First-principles data

Within LDA, Fe2AlGa3O8 in R-3m (remark: not the ground state) is found to have a computed E_gap of 0.00 eV.
Within HSEsol, GaAsO4 in I-4 is found to have a computed E_gap of 5.38 eV.
KNaIn2I3Br in Pm was studied in HSE06, where its computed E_gap equals 3.03 eV.
AsGaO2S in P4mm was studied in HSE06, where its computed E_gap equals 1.75 eV.
rhombohedral Bi2Te3 in R-3m (-3.6% uniaxial strain along [1-100]) was studied in HISS, where its computed E_gap equals 0.94 eV. Experiment gives unstrained Bi2Te3 (R-3m) a band gap of 0.15 eV (0 K).
Within LDA, Pt8Cu in I4/mmm is found to have a computed E_gap of 0.00 eV.
half-Heusler ZrPdGe was studied in WC, where its computed E_gap equals 0.74 eV.
MgPb3S4 in P3m1 was studied in LDA, where its computed E_gap equals 0.96 eV.
Within HSE06, high-pressure clinoenstatite (MgSiO3) (-2.25% biaxial strain in the (001) plane, other dimensions held) is found to have a computed E_gap of 6.85 eV. Measurements on unstrained MgSiO3 (enstatite, Pbca) find a band gap of 8.8 eV (300 K, normal-incidence specular reflectance).
YSi2TaO8 in I-4 was studied in PBEsol, where its computed E_gap equals 3.47 eV.
RhAl6Ge2 in P-62m was studied in HSE06, where its computed E_gap equals 0.00 eV.
Within LDA, BaCu2P4 in I4/mmm is found to have a computed E_gap of 0.00 eV.
Within r²SCAN+rVV10, SrHfPt2 in Cmmm is found to have a computed E_gap of 0.00 eV.
Within HSE06, NbRuNiAl in I-4m2 is found to have a computed E_gap of 0.00 eV.
Within TM, HfTi2In in P4/mmm is found to have a computed E_gap of 0.00 eV.
TlAlPAs in R3m (on the lattice of InAlPAs) was studied in MS-PBEl, where its computed E_gap equals 0.37 eV.